* IrO<sub>2</sub>(100) on Gd<sub>2</sub>O<sub>3</sub>(110): r²SCAN+rVV10 shortest interatomic distance across the interface 1.98 Å, interfacial dipole energy 2.56 eV
* tetragonal GeO<sub>2</sub>(110)/tetragonal ZrO<sub>2</sub>(100), fit 2: r²SCAN+rVV10 with HSE06 band edges E<sub>v</sub>(GeO<sub>2</sub>) - E<sub>v</sub>(ZrO<sub>2</sub>) 0.379 eV, E<sub>c</sub>(GeO<sub>2</sub>) - E<sub>c</sub>(ZrO<sub>2</sub>) -1.56 eV
* single-layer BiOI contacted by Td-WTe<sub>2</sub>: r²SCAN+rVV10 with HSE06 band edges (remark: this method failed a lab check: a barrier's change between two contacts, against spectra) n-type Schottky barrier -0.0273 eV, p-type Schottky barrier 2.08 eV
* InN(10-10) on BAs(111)B: r²SCAN+rVV10 work of separation per unit area 2.98 J/m^2, shortest interatomic distance across the interface 1.47 Å, interfacial dipole energy -0.687 eV
* R-3m GeSb2Te4(0001) on I4/mcm SrS2(100): r²SCAN+rVV10 with HSE06 band edges E<sub>v</sub>(GeSb<sub>2</sub>Te<sub>4</sub>) - E<sub>v</sub>(SrS<sub>2</sub>) 0.414 eV, E<sub>c</sub>(GeSb<sub>2</sub>Te<sub>4</sub>) - E<sub>c</sub>(SrS<sub>2</sub>) -1.73 eV
* P63/mmc MoS2(0001) on Pnma GeS(100): r²SCAN+rVV10 work of separation per unit area 0.388 J/m^2, shortest interatomic distance across the interface 3.33 Å, interfacial dipole energy 0.123 eV
* Ag(110) on La<sub>2</sub>TiO<sub>5</sub>(100): r²SCAN+rVV10 (remark: this method failed a lab check: work of separation) work of separation per unit area 1.05 J/m^2
* TiN(100) on BaS(100): r²SCAN+rVV10 (remark: this method failed a lab check: work of separation) work of separation per unit area 0.582 J/m^2